First-principles data

According to r²SCAN, Ni₁₃Zn₃ [Amm2] has a maximum on-site magnetic moment of 0.78 μ_B, a spontaneous magnetization of 0.48 T, a Fermi-level spin polarization magnitude of 67 % and an energy of the lowest non-ferromagnetic order relative to the ferromagnetic state of 49 meV per magnetic atom. At the r²SCAN level, a (310)-oriented surface of CaMg₄Au₂ [P4₂/mnm] shows a work function Φ of 3.51 eV. According to r²SCAN, a (111)-oriented surface of KNF₅ [P1̄] (remark: perhaps lowered by a distortion) has a surface energy γ of 0.33 J/m^2. According to r2SCAN+rVV10, Ga4Se3 [Pnnm] has a mean atomic volume of 22.6 Å3/atom.